First-principles data

Cl1 F5 Fr2 Ga1 Na1 (#107) by PBEsol (remark: doubtful: the cell and its end members may not have kept one structure) => energy of mixing from Fr2NaGaF6 and Fr2NaGaCl6 in the Fm-3m structure 44.43 meV/atom
Fr2NaGaCl5F (I4mm) by r2SCAN (remark: doubtful: the cell and its end members may not have kept one structure) => energy of mixing from Fr2NaGaF6 and Fr2NaGaCl6 in the Fm-3m structure 18.07 meV/atom